Calculated properties

erbium lead boride Er3PbB (#221) by PET-OMat-S (machine-learned potential) -> frequency of the lowest Γ-point optical mode (negative values denote imaginary frequencies) 69.99 1/cm